DFT results

BLYP run on Cd4TeSe3 (P-43m) finished: highest Γ-point phonon frequency of the simulation cell = 164.1 1/cm, energy relative to the composition-weighted average of CdTe and CdSe in their F-43m forms = 12.33 meV/atom
r2SCAN run on In3AlGa2Se6, freestanding sheet finished: highest Γ-point phonon frequency of the simulation cell = 353.0 1/cm
PET-OMat-S+D3(BJ) (machine-learned potential) run on BSb (F-43m) finished: highest Γ-point phonon frequency of the simulation cell = 645.5 1/cm
PBEsol run on ordered In0.25Ga0.75S, freestanding sheet finished: highest Γ-point phonon frequency of the simulation cell = 355.5 1/cm, alloy formation energy referenced to the corresponding GaS and InS sheets = 18.02 meV/atom
PBE run on rhombohedral MgGeTi2O6 (R3) finished: highest Γ-point phonon frequency of the simulation cell = 675.6 1/cm, VRH Poisson's ratio = 0.376, longitudinal wave speed cL in a polycrystal = 6.769 km/s, isotropic aggregate VS = 3.015 km/s, Debye temperature ΘD from the average sound velocity = 451.7 K
LDA run on Li2NaAgS2 (P-4m2) finished: highest Γ-point phonon frequency of the simulation cell = 366.4 1/cm, energy relative to the composition-weighted average of LiAgS and LiNaS in their F-43m forms = 5.335 meV/atom
CHGNet 0.3.0 (machine-learned potential) run on cubic ordered Si0.125Ge0.875 (P-43m) finished: highest Γ-point phonon frequency of the simulation cell = 213.2 1/cm, mixing energy relative to Ge and Si in the Fd-3m structure = -6.995 meV/atom
LDA run on tetragonal ordered In0.25Al0.25Ga0.5As (P-42m) finished: highest Γ-point phonon frequency of the simulation cell = 355.5 1/cm, energy relative to the composition-weighted average of InGa3As4 and InAl3As4 in their P-43m forms = 2.031 meV/atom
MACE-MPA-0 (machine-learned potential) run on rhombohedral LiAgFeNi3O8 (R3m) finished: highest Γ-point phonon frequency of the simulation cell = 513.7 1/cm
PBE run on monoclinic Pb4SOSeTe (P2/m) finished: highest Γ-point phonon frequency of the simulation cell = 284.6 1/cm
PBE+D3(BJ) run on tetragonal AsF5 (I4/m) finished: highest Γ-point phonon frequency of the simulation cell = 751.1 1/cm
PET-OMAD-S (machine-learned potential) run on hexagonal Hf3AsPS3 (P-6) finished: highest Γ-point phonon frequency of the simulation cell = 401.8 1/cm
PBEsol run on cubic ordered SrZr0.5Ti0.5O3 (Fm-3m) finished: highest Γ-point phonon frequency of the simulation cell = 843.6 1/cm
MACE-MPA-0 (machine-learned potential) run on tetragonal ordered TlInI0.75Cl0.25Br (I4mm) finished: highest Γ-point phonon frequency of the simulation cell = 102.1 1/cm
PBE+D3(BJ) run on monoclinic CaPbI4 (P2/m) finished: highest Γ-point phonon frequency of the simulation cell = 193.2 1/cm, energy relative to the composition-weighted average of PbI2 and CaI2 in their P-3m1 forms = 0.397 meV/atom
MACE-MPA-0 (machine-learned potential) run on orthorhombic ordered HfSi0.5Ge0.5O4 (Immm) finished: highest Γ-point phonon frequency of the simulation cell = 801.8 1/cm, energy relative to the composition-weighted average of HfSiO4 and HfGeO4 in their Cmmm forms = 1.322 meV/atom